Simulation summary

WC (P-6m2), WC-type structure, under a constant hydrostatic pressure of 8 GPa, in tension along [2-1-10], other stresses relaxed, stress and strain counted from the hydrostatic state; r2SCAN; smallest tungsten–carbon separation at maximum stress between atoms that were neighbours at zero strain 2.13 Å; maximum W–C bond length at peak stress (bonds as defined in the unstrained crystal) 2.34 Å